Compound  Symmetry  System  Method  Remark  Result
Ag2CuAsO4  P1  K substituting for Ag (8-fold site), 1 in 10  r2SCAN  doubtful: the result may have an error that comes from the set-up or the analysis  average bond length at the dopant site (8 nearest neighbors) 2.864 Å
c-trihafnium tetranitride  -  Rh at the Hf position (RhHf), 1 in 12  r2SCAN  doubtful: the result may have an error that comes from the set-up or the analysis  average bond length at the dopant site (8 nearest neighbors) 2.341 Å
scheelite-type lutetium orthophosphate  -  Ba at the Lu position (BaLu), 1 in 4  r2SCAN  -  average bond length at the dopant site (8 nearest neighbors) 2.902 Å; change in average atomic volume 32.08 %
tetragonal SrHfO3  I4/mcm  Mo substituting for Sr, 1 in 8  r2SCAN  doubtful: the cell's symmetry or starting geometry may have kept it from a lower structure  average bond length at the dopant site (8 nearest neighbors) 2.722 Å